DFT results

formula & symmetry & theory & enthalpy of formation [eV per atom] \\
\hline
GeAs$_4$Te$_7$ & No. 164 & r2SCAN+D4 & 0.01 \\